Simulation summary

formula & space group & case & theory & remark & thermodynamically stable defect charge state at the core, midgap Fermi level [e] & equilibrium charge state q in the bulk for E$_{F}$ = E$_{VBM}$ + E$_{g}$/2 [e] & 0/-2 charge-state transition energy at the dislocation core, referenced to the bulk valence band edge [eV] & 0/-1 charge-state transition energy in the bulk crystal, away from the dislocation, referenced to the bulk valence band edge [eV] & -1/-2 charge-state transition energy in the bulk crystal, away from the dislocation, referenced to the bulk valence band edge [eV] \\
\hline
GaAs & F$\bar{4}$3m & Cu replacing Ga at the As-core Frank partial of vacancy type, partial with b = 1/3⟨111⟩ bounding a (111) stacking fault, ξ ∥ ⟨110⟩, lowest-energy core of those found, 1 defect per 16.0 Å of line length & HSE06 on r2SCAN geometries & not checked against measurements & 0.00 & -2 & 0.86 & 0.12 & 0.49 \\